wurtzite GaN, molybdenum dopant on a gallium site (Mo(Ga)), defect charge +1, total spin 1, approximate point group C3v
functional: HSE
total net spin on gallium atoms: 0.14 electrons
total net spin on molybdenum atoms: 1.57 electrons
total net spin on nitrogen atoms: 0.29 electrons

beta-Ga2O3 in C2/m, monoclinic, tungsten dopant on a gallium site (W(Ga)), 0 charge state, spin-3/2, at the Ga site with 6 O neighbors at an average distance of 2.00 Å, near-Cs symmetry
functional: r2SCAN on HSE06 geometries
total net spin on gallium atoms: 0.13 electrons
total net spin on oxygen atoms: 0.65 electrons
total net spin on tungsten atoms: 2.23 electrons

zinc-blende GaP, tellurium–oxygen defect pair (Te(P)–O(P)), q = +1, S = 1/2, approximately C1 symmetry
functional: DD-PBE0 on HSE06 geometries
remark: this charge is never the stable one
total net spin on gallium atoms: 0.59 electrons
total net spin on oxygen atoms: 0.10 electrons
total net spin on phosphorus atoms: 0.31 electrons
total net spin on tellurium atoms: 0.01 electrons